- RhCo₅ (P4/mmm), cell parameters taken from RhCu₅: r²SCAN+rVV10 density of states within about 0.2 eV of the Fermi level 0.785 states/eV per atom, spin polarisation near the Fermi level -59.20 %, largest spin moment on one atom 2.071 μB
- TaNb₂W₂Mo (Cmmm): PBEsol density of states within about 0.2 eV of the Fermi level 0.671 states/eV per atom, shear modulus (Hill average) 86.80 GPa, Young's modulus (Hill average) 233.2 GPa, Drude plasma energy (mean over directions) 7.673 eV, resistivity times mean free path, ρλ (mean over directions) 6.991 10⁻¹⁶ Ω m², Poisson's ratio (Hill average) 0.343
- NaIr₂ (Fd3̄m), cell parameters taken from NaPt₂: HISS density of states within about 0.2 eV of the Fermi level 0.447 states/eV per atom
- Ti₆Ga₂C (P4/mmm), +2% [001] uniaxial strain, lateral dimensions fixed: LAK density of states within about 0.2 eV of the Fermi level 0.943 states/eV per atom
- AuSn (P2₁/m): r2SCAN density of states within about 0.2 eV of the Fermi level 0.396 states/eV per atom, mean Fermi velocity 10.56 10⁵ m/s, Drude plasma energy (mean over directions) 8.460 eV, resistivity times mean free path, ρλ (mean over directions) 8.786 10⁻¹⁶ Ω m²
- NbRh₂ (Cmcm): r2SCAN density of states within about 0.2 eV of the Fermi level 0.837 states/eV per atom
- MgIrAgAl (F4̄3m), cell parameters taken from MgIrRhAl: rev-vdW-DF2 density of states within about 0.2 eV of the Fermi level 0.327 states/eV per atom, mean Fermi velocity 8.884 10⁵ m/s
- LuZrZnCd (I4/mmm): r2SCAN density of states within about 0.2 eV of the Fermi level 0.850 states/eV per atom
- TiNbGe (I4/mmm), on the lattice of TiVGe: r2SCAN density of states within about 0.2 eV of the Fermi level 0.440 states/eV per atom
- NbW₄Mo (C2/m), at 6 GPa: LAK density of states within about 0.2 eV of the Fermi level 0.344 states/eV per atom
- Pt₅Mg (P4/mmm), cell parameters taken from Pt₅Ag: LDA+SOC density of states within about 0.2 eV of the Fermi level 1.160 states/eV per atom
- MoIrPt (I4mm): rSCAN density of states within about 0.2 eV of the Fermi level 0.719 states/eV per atom, mean Fermi velocity 5.231 10⁵ m/s
- CsCl-type RhIn (Pm3̄m): PBEsol density of states within about 0.2 eV of the Fermi level 0.619 states/eV per atom, mean Fermi velocity 3.987 10⁵ m/s
- YP₂ (P6/mmm): HSE06 density of states within about 0.2 eV of the Fermi level 0.364 states/eV per atom, mean Fermi velocity 9.970 10⁵ m/s
- Ti2FeIr2CuGa2 (P-4m2): r2SCAN density of states within about 0.2 eV of the Fermi level 0.372 states/eV per atom
- Nb (Fddd), +1.5% biaxial strain in the (010) plane, other dimensions held: HSE06 density of states within about 0.2 eV of the Fermi level 0.927 states/eV per atom, mean Fermi velocity 6.194 10⁵ m/s, energy relative to the unstrained cell 10.18 meV/atom, mean in-plane stress, positive in tension 5.623 GPa